DFT results

Calculations on interstitial O near the SiO<sub>2</sub>/4H-SiC interfaces on both polar faces (5.0 Å into the amorphous SiO2 from interface 2, the C face, (000-1), of 4H-SiC against SiO2, bonded to 2 Si at charge 0, bonded to 2 Si at charge -2) with TASK (remark: one site in one model; includes a wider rearrangement of the stack; the defect moves or rebonds away from this site; not converged with the cell's size; its depth differs with its charge; the same calculation in HSE06 missed its lab check) yield a position of the -1/-2 charge transition level relative to the valence-band maximum of 4H-SiC of 1.63 eV.